oxygen-deficient Y-doped rutile TiO$_{2}$ (2 Ti-site Y and 1 O vacancy in 24 f.u.) (most stable of the configurations tested, unstressed, P1 space group) was studied in r²SCAN+rVV10 (remark: not checked against measurements; the rutile cell can't hold a distortion that may lower it), where its proportion of the valence band edge derived from oxygen states equals 0.98, its relative contribution of Ti orbitals to the CB edge equals 0.93 and its relative contribution of O orbitals to the CB edge equals 0.07. Within r²SCAN+rVV10, perovskite GdScO3 ((001) film at +2% biaxial strain, space group P21/m) (remark: not checked against measurements; 4f levels left out) is found to have a proportion of the valence band edge derived from oxygen states of 0.95, a relative contribution of Sc orbitals to the CB edge of 0.78, a relative contribution of Gd orbitals to the CB edge of 0.16 and a relative contribution of O orbitals to the CB edge of 0.06. perovskite SrTiO$_{3}$:Ba (1 Ba_Sr per 4 f.u.) ((001) film at +3% biaxial strain, space group Pmm2) was studied in r²SCAN+rVV10 (remark: not checked against measurements; for one orientation of the dopants; its symmetry isn't settled), where its proportion of the valence band edge derived from oxygen states equals 0.99, its relative contribution of Ti orbitals to the CB edge equals 0.91 and its relative contribution of O orbitals to the CB edge equals 0.07. Al-doped, O-deficient anatase TiO$_{2}$ (2 Al_Ti + 1 V_O in 8 f.u.) (lowest arrangement found, (101) film at 0% biaxial strain, space group P-1) was studied in r²SCAN+rVV10 (remark: not checked against measurements; the anatase cell is partly reconstructed; for one orientation of the dopants), where its proportion of the valence band edge derived from oxygen states equals 0.95 and its relative contribution of Ti orbitals to the CB edge equals 0.97. Within r²SCAN+rVV10, rutile TiO2 with 1 Sn for Ti in 8 formula units (stress-free, space group C2/m) (remark: not checked against measurements) is found to have a proportion of the valence band edge derived from oxygen states of 0.98, a relative contribution of Ti orbitals to the CB edge of 0.93 and a relative contribution of O orbitals to the CB edge of 0.06. rutile TiO2 ((001) film at +3% biaxial strain, space group I-4) was studied in r²SCAN+rVV10 (remark: not checked against measurements), where its proportion of the valence band edge derived from oxygen states equals 0.94, its proportion of the valence band edge derived from titanium states equals 0.06 and its relative contribution of Ti orbitals to the CB edge equals 0.96. Within r²SCAN+rVV10, a superlattice of alternating (111) layers of perovskite SrTiO$_{3}$ and LaScO$_{3}$ (1/1 cation-layer stacking, stress-free Pc structure) (remark: not checked against measurements) is found to have a proportion of the valence band edge derived from oxygen states of 0.95, a relative contribution of Ti orbitals to the CB edge of 0.73, a relative contribution of Sc orbitals to the CB edge of 0.13, a relative contribution of La orbitals to the CB edge of 0.06 and a relative contribution of O orbitals to the CB edge of 0.06. perovskite SrTiO3 with 2 Ca for Sr in 8 formula units (one quasi-random cell, stress-free, space group Pmm2) was studied in r²SCAN+rVV10 (remark: not checked against measurements), where its proportion of the valence band edge derived from oxygen states equals 0.97 and its relative contribution of Ti orbitals to the CB edge equals 0.94. oxygen-deficient La-doped rutile TiO$_{2}$ (2 Ti-site La and 1 O vacancy in 8 f.u.) (film orientation: (101), in-plane lattice: clamped to SnO$_{2}$, space group: P1, configuration: lowest in energy found) was studied in r²SCAN+rVV10 (remark: not checked against measurements; the rutile cell is probably only metastable; the rutile cell is partly reconstructed; for one orientation of the dopants), where its proportion of the valence band edge derived from oxygen states equals 0.95, its relative contribution of Ti orbitals to the CB edge equals 0.91 and its relative contribution of O orbitals to the CB edge equals 0.08. Within r²SCAN+rVV10, rock-salt MgO with 4 Be for Mg in 16 formula units (one quasi-random cell, (001) film at -1% biaxial strain, space group P1) (remark: not checked against measurements) is found to have a proportion of the valence band edge derived from oxygen states of 0.97, a relative contribution of O orbitals to the CB edge of 0.50, a relative contribution of Mg orbitals to the CB edge of 0.33 and a relative contribution of Be orbitals to the CB edge of 0.17. SrTiO$_{3}$ perovskite with 1 W on Ti sites and 1 strontium vacancy per 4 f.u. (most stable of the configurations tested, unstressed, P1 space group) was studied in r²SCAN+rVV10 (remark: not checked against measurements), where its proportion of the valence band edge derived from oxygen states equals 0.97, its relative contribution of Ti orbitals to the CB edge equals 0.44, its relative contribution of W orbitals to the CB edge equals 0.44 and its relative contribution of O orbitals to the CB edge equals 0.11. rutile-type TiO$_{2}$ with 2 substitutional Al on the Ti sublattice and 2 interstitial H per 8-formula-unit cell (most stable of the configurations tested, unstressed, P1 space group) was studied in r²SCAN+rVV10 (remark: not checked against measurements), where its proportion of the valence band edge derived from oxygen states equals 0.97, its relative contribution of Ti orbitals to the CB edge equals 0.92 and its relative contribution of O orbitals to the CB edge equals 0.07. Within r²SCAN+rVV10, the perovskite modification of BaSnO$_{3}$ ((111) film at 0% biaxial strain, space group Pm-3m) (remark: not checked against measurements) is found to have a proportion of the valence band edge derived from oxygen states of 0.99, a relative contribution of Sn orbitals to the CB edge of 0.70 and a relative contribution of O orbitals to the CB edge of 0.29. the perovskite modification of SrTiO$_{3}$ ((001) film clamped to the lattice of SrNbO3, space group Ima2) was studied in r²SCAN+rVV10 (remark: not checked against measurements), where its proportion of the valence band edge derived from oxygen states equals 0.97, its relative contribution of Ti orbitals to the CB edge equals 0.91 and its relative contribution of O orbitals to the CB edge equals 0.07. the Ruddlesden-Popper phase Ba$_{3}$Hf$_{2}$O$_{7}$ (biaxially strained (001) film, ε = 0%, space group I4/mmm) was studied in r²SCAN+rVV10 (remark: not checked against measurements), where its proportion of the valence band edge derived from oxygen states equals 0.99, its relative contribution of Hf orbitals to the CB edge equals 0.64, its relative contribution of Ba orbitals to the CB edge equals 0.29 and its relative contribution of O orbitals to the CB edge equals 0.06. Within r²SCAN+rVV10, the perovskite modification of CaTiO$_{3}$ (film with -1% biaxial strain in the (001) plane, Pm symmetry) (remark: not checked against measurements) is found to have a proportion of the valence band edge derived from oxygen states of 0.95, a relative contribution of Ti orbitals to the CB edge of 0.93 and a relative contribution of O orbitals to the CB edge of 0.06.